Simulation summary

At the HSE06 level, WAlO4 (Cmmm) (+1.5% biaxial strain in the (001) plane, other dimensions held) shows a calculated band gap E$_g$ of 0.00 eV.